Calculated properties

We ran rev-vdW-DF2 on the band of the torsion of OH bonded to Si (one mode per cell) at the reacting site before the step O-H* + O-Hf(C5H5)(NMe2)2* → (O)2Hf(C5H5)(NMe2)* + HNMe2 (earlier: HfCp(NMe2)3 binds at O-H and loses NMe2 as HNMe2) on a-SiO$_2$ surface at a coverage of 4.1 OH/nm² (1.5 nm² cell) (remark: not checked against measurements; one small patch, and a learned potential made the glass) and found that its per-cell infrared absorption intensity for light polarized normal to the surface is 0.6 km/mol.
When the band of the umbrella of SiH3 bonded to Ge (mixed with the umbrella of SiH3 bonded to Si; one mode per cell) at the reacting site after the step Si2H6(g) → SiH3* + SiH3* (at neighbouring atoms of two dimers in one row (bare Si and bare Ge)) on Si(001)-(2×1) slab with the remaining surface sites passivated by hydrogen (2.4 nm² cell) is calculated with PBEsol (remark: not checked against measurements; the product may have lower forms; rough, from few k-points), the in-plane IR intensity per cell (x + y) is 6.7 km/mol.
When the band of the N-Si stretch of SiH3 bonded to N (mixed with the Si-N stretch of NH bonded to two Si; one mode per cell) at the reacting site after the step N-H* + SiH3(NiPr2) → N-SiH3* + HNiPr2 on β-Si$_3$N$_4$(0001) functionalized with NH$_2$ at 6.0/nm² and NH at 6.0/nm² (1.5 nm² cell) is calculated with PBEsol (remark: not checked against measurements; the product may have lower forms; rough, from few k-points), the in-plane IR intensity per cell (x + y) is 34 km/mol.